1. Rb₃MnF₅ [#140]: r2SCAN+U formation energy -2.89 eV per atom
2. La₂WO₆ [#14]: DFT (r2SCAN) formation energy -3.21 eV per atom [experimental value: La2WO6 (phase not stated): formation enthalpy = -2807 kJ/mol]
3. CsDyMnS₃ [#63]: r2SCAN+rVV10 formation energy -1.84 eV per atom
4. LaNi₂B [#180]: DFT (r2SCAN) formation energy -0.36 eV per atom
5. Fr₃KSe₂ [#115]: r2SCAN+rVV10 formation energy -1.20 eV per atom
6. Ba₂BeZrS₅ [#36]: r2SCAN+rVV10 formation energy -1.97 eV per atom
7. La₉InGe₃S₂₁ [#146]: DFT (r2SCAN) formation energy -1.89 eV per atom
8. Ti₂VO₃(PO₄) [#1]: r2SCAN+U formation energy -2.84 eV per atom
9. La₄CuGe₃ [#25]: DFT (r2SCAN) formation energy -0.74 eV per atom
10. Rb2SeBr2Cl4 [I4/mmm]: r2SCAN+rVV10 formation energy -1.29 eV per atom
11. Ti₈Ge₂C₃N₃ [#164]: DFT (r2SCAN) formation energy -1.29 eV per atom
12. CeNpSbN₂ [#107]: DFT (r2SCAN) formation energy -1.45 eV per atom
13. MoO2ICl [Cc]: r2SCAN+rVV10 formation energy -1.46 eV per atom
14. CsUSeS [#160]: r2SCAN+rVV10 formation energy -1.67 eV per atom
15. Y₂Ni₄GeAs₃ [#115]: DFT (r2SCAN) formation energy -0.83 eV per atom
16. C12H12N2O5 [P-1]: r2SCAN+rVV10 formation energy -0.26 eV per atom
17. Ni₄AuAl₅ [#123]: DFT (r2SCAN) formation energy -0.59 eV per atom
18. Zr₂VMn₃ [#166]: DFT (r2SCAN) formation energy -0.17 eV per atom
19. Ba2Ag4BiAs3 [P-4m2]: r2SCAN+rVV10 formation energy -0.55 eV per atom
20. Ga₂BiAs [#160]: r2SCAN+rVV10 formation energy -0.14 eV per atom
21. LaGaBr4 [C2/m]: r2SCAN+rVV10 formation energy -1.60 eV per atom
22. Cu₃Ti₃NbO₁₂ [#148]: DFT (r2SCAN) formation energy -2.30 eV per atom
23. PdPtSbO₆ [#15]: DFT (r2SCAN) formation energy -0.85 eV per atom
24. LuRh₃B₂ [#191]: DFT (r2SCAN) formation energy -0.76 eV per atom